DFT results

Q: What does SevenNet-0 (machine-learned potential) give for ordered K0.5Li0.5TaO3 (No. 65)?
A: The energy of formation is -2.6 eV per atom.

Task: estimate the GGA-PBEsol result for CSi2 (No. 74).
Answer: density of states within about 0.2 eV of the Fermi level 0.275 states/eV per atom, shear modulus (Hill average) 65.87 GPa and Young's modulus (Hill average) 173.1 GPa

Q: What does vdW-DF-C09 give for Sn4Au2NiPd (No. 164)?
A: The energy of formation is -0.2 eV per atom.

Q: What does GGA-PBE give for NbTaO5 (No. 11) (+1.6% biaxial strain in the (001) plane)?
A: The volume is 14 Å³ per atom.

Task: estimate the MACE-MPA-0 (machine-learned potential) result for Y2InBN4 (Cm).
Answer: energy of formation -0.8 eV per atom

Q: What does rSCAN give for CoTe (No. 194)?
A: The density of states within about 0.2 eV of the Fermi level is 0.693 states/eV per atom and the mean Fermi velocity is 4.091 10⁵ m/s.

Task: estimate the MACE-MPA-0 (machine-learned potential) result for In3AlO6 (R3).
Answer: bulk modulus 165 GPa

Task: estimate the WC result for a sheet of VTe2 (on the lattice of CrTe2).
Answer: largest spin moment on one atom 0.932 μB

Task: estimate the MACE-MPA-0 (machine-learned potential) result for NiMnFe2 (No. 156) (remark: without LO-TO splitting).
Answer: top optical phonon 234 cm⁻¹

Q: What does GGA-PBEsol give for K2NiF4-type ZrSr2O4 (-1.6% uniaxial strain along [001]) (remark: doubtful)?
A: The mean electron mass is 0.52 electron masses.

Q: What does mBJ give for VHfO4 (No. 115)?
A: The hole mass (harmonic mean over directions) is 2.680 m_e and the largest spin moment on one atom is 0.869 μB.

Task: estimate the GGA-PBE result for In3Ga (Cmmm).
Answer: volume 25 Å³ per atom